First-principles data

Y2Pt4GaPb (P-3m1), (11-20) surface by DFT-PBEsol → surface formation energy 1.23 J/m2
triclinic Na3C26(BH4)2 (P1, #1) by r2SCAN+rVV10 → interlayer sliding barrier 0.02 meV/Å², interlayer sliding barrier (at the harder gap if there are two) 0.02 meV/Å²
GaTi4Si3Se4 (P-42m) by DFT-r2SCAN → modulus of rigidity 75 GPa, E 183 GPa
orthorhombic Cu1 O24 Ti11 (C222, #21) by r2SCAN+U → calculated density 3.94 g/cm^3, E_compound − E_competing phases 56 meV atom⁻¹